First-principles data

[rev-vdW-DF2//r2SCAN+rVV10] OH-terminated amorphous TiO₂ (4.1 OH nm⁻²), MoO2Cl2 adsorbed on a full inhibitor layer of ethanol (bound by EtOH + OH* → C2H5O* + H2O; 4.1 per nm²), lateral cell area: 1.46 nm² (remark: not checked against measurements; one patch of a glass that a learned potential made): molecular adsorption energy, E(surface + molecule) − E(surface) − E(molecule) = -0.87 eV
[r2SCAN-D4//ωB97X-D3(BJ)] gas-phase ion-pair formation e⁻ + MoCl4(NEtMe) → MoCl3(NEtMe)⁺ + Cl⁻ + e⁻ (remark: not checked against measurements): 0 K thermochemical limit for the reaction = 6.17 eV
[r2SCAN+rVV10] one Ir atom on a free-standing octahedral (1T) PtSe₂ monolayer missing one Se atom from its upper face, at its adsorption site for approach from above, sheet supercell of 47 atoms: HOMO energy relative to the vacuum level on the atom's side = -5.68 eV, energy of the lowest unoccupied state referenced to the atom-side vacuum level = -4.79 eV
[optB88-vdW//r2SCAN+rVV10] bare ruthenium(0001), reaction [C2H3O2]* + TiCl4 → Cl* + [C2H3O2]TiCl3* at a full inhibitor layer of acetic acid (bound by AcOH → C2H3O2* + ½ H2; 7.6 per nm²), less one molecule per cell,, lateral cell area: 1.57 nm² (remark: not checked against measurements; from a constrained structure, not a true saddle): apparent activation energy relative to the separated reactants = -0.31 eV, activation energy E_a referenced to the adsorbed state = 0.43 eV
[PBEsol] wurtzite ZnO with Be on 25% of the cation sites, (0001) film at -1% biaxial strain, one quasi-random Zn36Be12O48 cell (remark: not checked against measurements): a-axis lattice parameter = 3.061 Å, c-axis length = 5.036 Å
[DD-r2SCAN] monoclinic HfO2 in P21/c, Sr on Hf's site, net spin 0 μB at charge 0 and 1 μB at charge -1, in a metastable form at charge -1 (remark: one charge is never the lowest (negative U); from an extrapolated curve; such values missed their lab check): E_rel (q = 0, from the q = -1 geometry) = 2.82 eV
[harmonic transition-state theory on r2SCAN+rVV10//rev-vdW-DF2] the reaction cyclo[CH(SiCl)CHCHCHCH]* → (Cp)* + SiCl* on Ni/Si-terminated NiSi(111) (remark: the same calculation in rev-vdW-DF2 missed its lab check on barriers; the saddle has no imaginary mode on a rigid slab): log10(k_f/s⁻¹) at 200 °C = 5.9, log10(k_f/s⁻¹) at 300 °C = 7.1, log10(k_f/s⁻¹) at 400 °C = 8.0, log10 of the reverse rate constant in s⁻¹ at 300 °C, per site at unit coverages = -2.1
[r2SCAN molecular dynamics] bare Si(100), with buckled dimers (p(2×2)), one impact of a neutral 5 eV Cl atom, incident along the normal, aimed at a point 0.1 Å from the highest Si atom, on a line that passes 0.10 Å from Si at the top and 1.82 Å from Si 1.4 Å below the top, slab at 0 K, at the moment of the greatest force on the projectile (remark: one trajectory, not a mean): force felt by the impacting particle = 24.8 eV/Å, projectile–nearest Si distance = 1.60 Å, signed depth of the projectile from the uppermost host atom (positive downward) = -1.54 Å, projectile kinetic energy = 2.37 eV
[HSE06+D3(BJ)//r2SCAN+rVV10] Ru_4 cluster supported on a MoSe₂ monolayer, lowest-energy isomer identified, without surface reaction (remark: the same calculation in r2SCAN+rVV10 missed its lab check): energy gain per atom on clustering of isolated adatoms (positive if clustering is favorable) = 0.76 eV, average energy per atom needed to remove all atoms of the cluster from the surface to vacuum as free atoms = 3.14 eV
[scalar-relativistic LDA] an isolated pair of neutral He and Mn atoms, lowest electronic state found, relative to the separate atoms (remark: not checked against measurements): potential energy of interaction with the atoms 2 Å apart = 0.437 eV, potential energy of interaction with the atoms 2.2 Å apart = 0.284 eV, potential energy of interaction with the atoms 2.4 Å apart = 0.176 eV, potential energy of interaction with the atoms 2.6 Å apart = 0.102 eV, potential energy of interaction with the atoms 2.8 Å apart = 0.052 eV, potential energy of interaction with the atoms 3 Å apart = 0.022 eV
[ωB97M(2)//PBE0-D3(BJ)] gas-phase reaction BH2(NEtMe) → BH3 + MeN=CHMe (remark: not checked against measurements): ΔH_rxn at 298 K = 240.2 kJ/mol
[r²SCAN] amorphous In-Ga-Zn oxide (In:Ga:Zn = 1:3:2), O atom (bonded to 2 In and 2 Ga at 1.91 to 2.18 Å), defect-free, quenched sample 5 (remark: such values missed their lab check; a learned potential made the glass): ¹⁷O quadrupole coupling C_Q (eQV_zz/h) = -0.74 MHz, electric field gradient asymmetry parameter = 0.73
[B2GP-PLYP-D3(BJ)//ωB97X-D3(BJ)] the gas-phase dissociation TiF3(OH) → TiF2(OH) + F (remark: not checked against measurements): BDE at 0 K = 5.73 eV
[harmonic transition-state theory on rev-vdW-DF2] elementary step RuH(PF₃)₃* + * → RuH(PF₃)₂* + PF₃* on Al-terminated RuAl(100) (remark: this method missed its lab check on barriers; only an estimate, as no saddle converged): log10(k_f/s⁻¹) at 200 °C = 6.6, log10(k_f/s⁻¹) at 300 °C = 7.8, log10(k_f/s⁻¹) at 400 °C = 8.6
[CCSD(T)//ωB97X-D3(BJ)] gaseous C2F5I, name: pentafluoroiodoethane (remark: not checked against measurements; spin-contaminated): negative-ion vertical detachment energy = 2.73 eV
[rev-vdW-DF2] the reaction CH3NH* → CH2NH* + H* on Al/Rh-terminated RhAl(110): C-H separation at the saddle point for the dissociating bond = 1.60 Å, abs(ν_imag) at the TS, rigid slab = 812 cm⁻¹, net Bader charge of the adsorbate at the transition state = -0.69 e, ZPE correction to E_a,fwd = -0.15 eV